{"compound": "BaSrZrTiO6", "space_group": "Pmm2", "system": "-1.5% uniaxial strain along [001]", "method": "DFT-PBE", "strain energy Es [meV/atom]": 1.627, "uniaxial tensile stress (negative in compression) [GPa]": -2.362}
{"compound": "rock-salt CdTe", "space_group": "Fm-3m", "system": "-0.5% biaxial strain in the (001) plane", "method": "SevenNet-l3i5 (machine-learned potential)", "strain energy Es [meV/atom]": 0.365, "average in-plane stress (σxx + σyy)/2 (tensile > 0) [GPa]": -0.409}
{"compound": "KYS2", "space_group": "R-3m", "system": "-1.5% uniaxial strain along [1-100]", "method": "MACE-MPA-0 (machine-learned potential)", "strain energy Es [meV/atom]": 1.372, "uniaxial tensile stress (negative in compression) [GPa]": -1.107}
{"compound": "W2Se3Te", "space_group": "Imm2", "system": "-2.4% biaxial strain in the (010) plane", "method": "PET-OMat-S+D3(BJ) (machine-learned potential)", "strain energy Es [meV/atom]": 15.78, "average in-plane stress (σxx + σyy)/2 (tensile > 0) [GPa]": -5.180}